Calculated properties

Compound; System; Functional; Remark; IIR per cell (E ⊥ surface) [km/mol]
otherwise H-covered Si(110); "band of the Si-P stretch of PH2 bonded to Si (mixed with the motion of the slab's own bonds; one mode per cell) at the reacting site after the step PH3(g) → PH2* + H* (at two bonded surface atoms (bare Si and bare Si)), 1.3 nm² cell"; PBEsol; "not checked against measurements; the product may have lower forms"; 1.6